{"formula": "YCu2Ni2In", "sg": "#115", "xc": "PBEsol", "energy of formation [eV/atom]": -0.34}
{"formula": "Li2CdSn", "sg": "#216", "xc": "HSE06", "energy of formation [eV/atom]": -0.36}
{"formula": "Mo3ReS8", "sg": "#187", "xc": "MACE-MPA-0 (machine-learned potential)", "remark": "doubtful: it includes the strain energy of another functional's geometry", "energy of formation [eV/atom]": -0.73}
{"formula": "Ti2V4MoWGe4", "sg": "#8", "xc": "PBEsol", "energy of formation [eV/atom]": -0.18}
{"formula": "La2PdNiBi2", "sg": "#187", "xc": "r2SCAN", "energy of formation [eV/atom]": -0.86}
{"formula": "Nb2TaAu2", "sg": "I4/mmm", "xc": "LDA", "remark": "doubtful: it includes the strain energy of another functional's geometry", "energy of formation [eV/atom]": -0.18}
{"formula": "Sc4IrCoAu2", "sg": "#166", "xc": "r2SCAN", "remark": "doubtful: it includes the strain energy of another functional's geometry", "energy of formation [eV/atom]": -0.76}
{"formula": "Zr6C2O", "sg": "#136", "xc": "PBEsol", "energy of formation [eV/atom]": -1.10}
{"formula": "GeSi6C", "sg": "#160", "xc": "MS-PBEl", "remark": "doubtful: it includes the strain energy of another functional's geometry", "energy of formation [eV/atom]": 0.24}
{"formula": "Ni7Pd2", "sg": "#189", "xc": "HSE06", "remark": "doubtful: the cell isn't fully relaxed", "energy of formation [eV/atom]": -0.04}
{"formula": "KLaTi2O6", "sg": "#38", "xc": "MACE-MPA-0 (machine-learned potential)", "energy of formation [eV/atom]": -3.20}
{"formula": "Cu2MoCl6", "sg": "R-3", "xc": "r2SCAN+D3(BJ)", "energy of formation [eV/atom]": -0.92}
{"formula": "cyanobenzene", "sg": "#7", "xc": "PET-MAD-S 1.6+D3(BJ) (machine-learned potential)", "energy of formation [eV/atom]": 0.17}
{"formula": "Ba3SiBr2", "sg": "#71", "xc": "r2SCAN", "energy of formation [eV/atom]": -1.58}
{"formula": "PdGaCl6", "sg": "#2", "xc": "r2SCAN", "energy of formation [eV/atom]": -0.78}
{"formula": "Cs3RuO4", "sg": "#139", "xc": "PBEsol", "energy of formation [eV/atom]": -1.29}
{"formula": "La2Mo2C3", "sg": "C2/m", "xc": "r2SCAN", "energy of formation [eV/atom]": -0.33}
{"formula": "SrCaO2", "sg": "P-3m1", "case": "P-3m1 order with 38% unlike pairs", "xc": "SCAN", "remark": "doubtful: it includes the strain energy of another functional's geometry", "energy of formation [eV/atom]": -3.03}
{"formula": "Ga5InP4Sb2", "sg": "#156", "xc": "HSE06", "remark": "doubtful: it includes the strain energy of another functional's geometry", "energy of formation [eV/atom]": -0.31}
{"formula": "Pb7SSe5Te", "sg": "#160", "xc": "PET-OMat-S (machine-learned potential)", "energy of formation [eV/atom]": -0.54}
{"formula": "NiAuSn2", "sg": "#11", "xc": "PBEsol", "energy of formation [eV/atom]": -0.18}
{"formula": "C7H4Cl2Se", "sg": "#11", "xc": "r2SCAN+D3(BJ)", "energy of formation [eV/atom]": 0.07}
{"formula": "Zr2W3TiC6", "sg": "#99", "xc": "PET-OMat-S (machine-learned potential)", "energy of formation [eV/atom]": -0.33}
{"formula": "KLu2NbO6", "sg": "#14", "xc": "WC", "remark": "doubtful: it includes the strain energy of another functional's geometry", "energy of formation [eV/atom]": -3.12}